Computed values

compound  space group  system  theory  remark  most positive stable charge [e]  minimum stable charge state [e]
N5 Ta3  Cmcm  interstitial Pd (Pd_i)  DD-RSH-CAM  a lower state may be missing; a further charge may be stable; this method missed its lab check  2  0.00
ordered AlSb0.5As0.5  P-4m2  Sb-site Br (Br_Sb), an ordered alloy  DD-RSH-CAM  a further charge may be stable  2  0.00
Ge4Se3S  P-1  interstitial Li, an ordered alloy  r2SCAN+rVV10 with HSE06 band edges  a lower state may be missing  1  0.00
luzonite Ga3AlAs4  P-43m  interstitial Ni, an ordered alloy  HSE06  a lower state may be missing; this method missed its lab check  1  0.00